crystal	system	theory	remark	result
MgO(100) (clean surface)	etch step *MgF + HF(g) → *MgF-F + H (on 1 O) (HF splitting its H-F bond; once the site has reacted with 1 HF), simulation cell of 1.41 nm²	r2SCAN+rVV10	the saddle may be that of another motion	zero-point energy correction to the barrier relative to the adsorbed reactant -0.01 eV; ZPE(TS) − ZPE(separated reactants) 0.08 eV
Ru(0001) at a terrace loading of 8.9 F/nm²	etch step *RuOF2 + *F → RuOF3(g) (the Ru is an adatom, and takes F from the terrace), surface area of 1.01 nm² per cell	r2SCAN+rVV10	-	ZPE correction to the activation energy -0.03 eV
(111) surface of silicon with every outermost atom terminated by a single hydrogen atom	etch step (*Si)GeCl3 + HCl(g) → *SiH + GeCl4(g) (HCl breaking the last Ge-Si back bond), simulation cell of 1.15 nm²	r2SCAN+rVV10	-	zero-point energy correction to the barrier relative to the adsorbed reactant -0.09 eV; ZPE(TS) − ZPE(separated reactants) -0.06 eV; zero-point energy term in the adsorption energy of the pre-reaction complex 0.03 eV; ZPE correction to the reaction energy (separated reactants → separated products) 0.04 eV
amorphous SiO2 with 4.1 Si-CH3 per nm²	etch step (*O)2Si(CH3)2 + HF(g) + HF(g) → (*O)2SiF(CH3) + CH4(g) + HF(g) (HF replacing CH3, with a second HF as the proton's relay), at the Si that starts bonded to O at 1.64, O at 1.65, C at 1.84 and C at 1.85 Å, whose 1.85 Å bond breaks, 1.45 nm² cell	r2SCAN+rVV10	one patch of a glass that a learned potential made; one site of one small amorphous model	zero-point energy correction to the barrier relative to the adsorbed reactant -0.10 eV; ZPE(TS) − ZPE(separated reactants) 0.06 eV; E_coads(with ZPE) − E_coads(without ZPE) for both molecules before reaction 0.16 eV
bare Mo(110)	reaction WF4* → WF3* + F* (further dissociation; following WF6 → WF5* + F* and then WF5* → WF4* + F*; the grafted W is bonded to four Mo of the surface), 1.12 nm² cell	r2SCAN+rVV10	-	zero-point energy correction to the activation energy -0.02 eV; zero-point energy correction to the reaction energy 0.00 eV
Ge(100)-(2×1), with one H on each dimer atom	etch step (*Ge)2(*GeH)GeH + MeOH(g) → (*Ge)2(*GeH)Ge(OCH3) + H2(g) (MeOH replacing H), 1.28 nm² cell	r2SCAN+rVV10	-	zero-point energy correction to the barrier relative to the adsorbed reactant -0.12 eV; ZPE(TS) − ZPE(separated reactants) -0.11 eV; zero-point energy term in the adsorption energy of the pre-reaction complex 0.01 eV; ZPE correction to the reaction energy (separated reactants → separated products) -0.19 eV
clean Si(001)-2×1	reaction Sb (second layer) + Si (top layer) → Sb (top layer) + Si (second layer) (direct exchange between the top two layers; the two bonded atoms swap places directly, with no adatom or vacancy to help), 2.36 nm² cell	r2SCAN+rVV10	a bare dimer is flat rather than buckled in some state; its electronic state is in doubt	zero-point energy correction to the activation energy -0.03 eV
otherwise H-passivated 4H-SiC(0001) surface with bilayer-high steps	reaction SiCl3CH3(g) → SiCl2CH3* + Cl* (dissociative adsorption; SiCl2CH3 goes to the C atom and Cl to the Si atom) at an atom of a step's edge and a top atom bonded to it (bare C and bare Si), A = 2.62 nm² per surface cell	r2SCAN+rVV10	-	ZPE correction to the activation barrier, relative to the adsorbed state 0.00 eV; ΔZPE of the transition state relative to the separated reactants 0.03 eV; ZPE shift of the initial-state adsorption energy (before reaction) 0.03 eV; ΔZPE of reaction (separated reactants → product) 0.07 eV
Cl-terminated Si(001)-(2×1)	reaction Ge (second layer) + Si (top layer) → Ge (top layer) + Si (second layer) (direct exchange between the top two layers; the two bonded atoms swap places directly, with no adatom or vacancy to help), A = 2.36 nm² per surface cell	r2SCAN+rVV10	-	zero-point energy correction to the activation energy -0.05 eV; zero-point energy correction to the reaction energy 0.00 eV
surface-fluorinated wurtzite ZnO(101̄0), θ(F) = 11.9 nm⁻²	ligand transfer F* + NbCl5 → Cl* + NbFCl4, which hands Cl to a top Zn atom (originally bonded to 4 F and 1 O), surface area of 1.34 nm² per cell	r2SCAN+rVV10	a ligand has nearly transferred in the adsorbed state; the surface is metastable, as it has a lower form	ZPE correction to the activation energy from the adsorbed state -0.01 eV; zero-point energy change upon adsorption prior to reaction 0.03 eV
Ir(111) with 3.9 Cl per nm² on its terrace	etch step *IrCl2 + *Cl → IrCl3(g) (the Ir is an adatom, and takes Cl from the terrace), 1.02 nm² cell	r2SCAN+rVV10	-	ZPE correction to the activation energy 0.00 eV
hydroxylated m-HfO₂(001) (7.6 bridging OH nm⁻²)	reaction O-H* + TaCl5 → O-TaCl4* + HCl (first ligand exchange), A = 1.06 nm² per surface cell	r2SCAN+rVV10	-	ZPE correction to the activation barrier, relative to the adsorbed state -0.13 eV; ΔZPE of the transition state relative to the separated reactants -0.10 eV; ZPE shift of the initial-state adsorption energy (before reaction) 0.03 eV
pristine tetragonal SrTiO₃(001) with TiO₂ termination	etch step *OH + *OH → *O + H2O(g) (H2O forming from OH and a neighbouring OH; once the site has reacted with 2 HF), surface area of 1.21 nm² per cell	r2SCAN+rVV10	the initial surface may have a lower form	ZPE correction to the activation energy -0.08 eV; zero-point vibrational energy correction to the reaction energy, final state the separated products -0.12 eV
Ta(110) at a terrace loading of 3.3 Cl/nm²	etch step *TaO + *Cl → TaOCl(g) (the Ta is an adatom, and takes Cl from the terrace), surface area of 1.23 nm² per cell	r2SCAN+rVV10	-	ZPE correction to the activation energy -0.02 eV
Co(0001) at a terrace loading of 1.2 Br/nm²	etch step *CoBr + *Br → CoBr2(g) (the Co is an adatom, and takes Br from the terrace), surface area of 0.84 nm² per cell	r2SCAN+rVV10	the saddle may be that of another motion	ZPE correction to the activation energy -0.02 eV
NH₂/NH-terminated β-Si₃N₄(0001) (6.0 NH₂ nm⁻², 6.0 NH nm⁻²)	reaction Mo(CO)6 → Mo(CO)5* + CO (neutral ligand's displacement), A = 1.50 nm² per surface cell	r2SCAN+rVV10	-	ZPE correction to the activation barrier, relative to the adsorbed state -0.03 eV; ΔZPE of the transition state relative to the separated reactants -0.01 eV; ZPE shift of the initial-state adsorption energy (before reaction) 0.01 eV; ZPE correction to the reaction energy, separated reactants → separated products -0.03 eV